Calculated properties

When the reaction Ni(CH3CH(CH3)NC(CH3)NC(CH3)CH3)* → Ni* + CH3CH(CH3)NC(CH3)NC(CH3)CH3* on Ni-terminated δ-Ni2Si(100) (axes b < a < c) is calculated with optB88-vdW//rev-vdW-DF2 (remark: the same calculation in rev-vdW-DF2 missed its lab check), the E_TS − E_IS, with the adsorbed reactant as initial state is 0.23 eV. When the reaction Ru(C2H5)Cp(CO)2* → Ru(C2H4)Cp(CO)2* + H* on Ru(0001) precovered with 5.0 O per nm² (1.59 nm² of surface per periodic cell) is calculated with optB88-vdW//rev-vdW-DF2 (remark: the same calculation in rev-vdW-DF2 missed its lab check on clean surfaces' barriers), the E_TS − E_IS, with the adsorbed reactant as initial state is 0.94 eV, the E_a,app (from the gas-phase reactant) is -1.16 eV and the ΔE_a,app (covered − clean), with gas-phase reference states is 0.72 eV. We ran rev-vdW-DF2 on H–N bond scission in adsorbed NH to give adatoms on Rh(111) precovered with NH at 6.0 nm⁻² (1.01 nm² of surface per periodic cell) (remark: this method missed its lab check on clean surfaces' barriers; the layer rearranges into a higher form than its reference, and a lower one may exist) and found that its E_TS − E_IS, with the adsorbed reactant as initial state is 1.15 eV, its E_TS − E(separately adsorbed products) is 1.06 eV and its ΔE_a,app (covered − clean), with gas-phase reference states is 0.66 eV. We ran optB88-vdW//rev-vdW-DF2 on the reaction Mo((CH3)3CN)Cl* → MoCl* + (CH3)3CN* on Mo(110) (remark: the same calculation in rev-vdW-DF2 missed its lab check; the saddle is mainly another motion than the bond's breaking) and found that its E_TS − E_IS, with the adsorbed reactant as initial state is 0.59 eV. When the surface dissociation step C2H4* + * → CH2CH* + H* on Al/Sc-terminated Al3Sc(111) is calculated with rev-vdW-DF2 (remark: this method missed its lab check), the E_TS − E_IS, with the adsorbed reactant as initial state is 1.01 eV and the E_a,app (from the gas-phase reactant) is 0.02 eV. We ran optB88-vdW//rev-vdW-DF2 on the reaction Al(N(CH3)2)* → Al* + N(CH3)2* on Al-terminated γ-TiAl(110) (remark: the same calculation in rev-vdW-DF2 missed its lab check) and found that its E_TS − E_IS, with the adsorbed reactant as initial state is 0.98 eV. When the decomposition of adsorbed SiCl3N(C(CH3)(NCH(CH3)2))(CH(CH3)2) to adsorbed SiCl2N(C(CH3)(NCH(CH3)2))(CH(CH3)2) and an adsorbed chlorine atom on the silicon-terminated (111) surface of CoSi2 is calculated with rev-vdW-DF2 (remark: this method missed its lab check; a lower, chelated state may have been missed), the E_TS − E_IS, with the adsorbed reactant as initial state is 1.10 eV. We ran optB88-vdW//rev-vdW-DF2 on CH3C(CH)O(ads) → CH3C(C)O(ads) + H(ads) on the Cu(111) surface (remark: the same calculation in rev-vdW-DF2 missed its lab check) and found that its E_TS − E_IS, with the adsorbed reactant as initial state is 1.50 eV. We ran r2SCAN+rVV10//rev-vdW-DF2 on the reaction AlH(dmap)* → Al(dmap)* + H* on Al-terminated θ-CuAl2(001) (dmap: 1-dimethylamino-2-propoxide) (remark: the same calculation in rev-vdW-DF2 missed its lab check; the saddle has no imaginary mode on a rigid slab; the surface itself rearranges) and found that its E_TS − E_IS, with the adsorbed reactant as initial state is 0.74 eV. When IrCl* dissociation into Ir* + Cl* over Si-terminated IrSi(011) (axis order b < a < c) is calculated with r2SCAN+rVV10//rev-vdW-DF2 (remark: the same calculation in rev-vdW-DF2 missed its lab check), the E_TS − E_IS, with the adsorbed reactant as initial state is 0.36 eV. We ran RPBE//rev-vdW-DF2 on the dissociation of SiHCl3* into SiHCl2* and Cl* on Si-terminated hexagonal MoSi2(10-11) (remark: the saddle is mainly another motion than the bond's breaking; further bonds break past the saddle; the reactant is unbound in this method, so this means little) and found that its E_TS − E_IS, with the adsorbed reactant as initial state is 0.68 eV. We ran optB88-vdW//rev-vdW-DF2 on the reaction SiH2N(C(CH3)(NCH(CH3)2))(CH(CH3)2)* → iPr-amd* + SiH2* on Ni/Si-terminated NiSi(111) (iPr-amd: N,N'-diisopropylacetamidinate) (remark: the same calculation in rev-vdW-DF2 missed its lab check) and found that its E_TS − E_IS, with the adsorbed reactant as initial state is 0.77 eV.